[HSE06 hybrid DFT] Al3 Pt1 W2 (R-3m), same cell size and shape as Ta2PtAl3: calculated band gap = 0.0 eV
[MS2] Ba1 K1 Sb1 (P-62m): calculated band gap = 0.9 eV
[HSE06 hybrid DFT] Mg1 Se1 (P63/mmc): calculated band gap = 2.9 eV; vs measured: Mg1 Se1 (zinc blende, F-43m): band gap 4.05 eV (300 K)
[HSE06 hybrid DFT] Pd2Au2Al (I4/mmm): calculated band gap = 0.0 eV
[DD-RSH-CAM] XeC2O4F2 (C2/m), at 1.5 GPa: calculated band gap = 7.7 eV
[DSH+SOC] N2 W1 Zn1 (P63/mmc): calculated band gap = 0.9 eV
[HSE06 hybrid DFT] As7 Ga6 In1 (R3m): calculated band gap = 1.0 eV
[DFT-LDA] Ge5 Pb3 Se2 Te6 (Cm), under uniaxial strain of +1% in the [100] direction: calculated band gap = 0.3 eV